compound	symmetry	system	theory	remark	ΔE relative to the R32 ordered structure (71% unlike pairs) [meV atom⁻¹]
GaYO₃	R3̄, #148	R3̄-ordered, unlike-pair fraction 43%	RPBE	doubtful: it includes the strain energy of another functional's geometry	24.36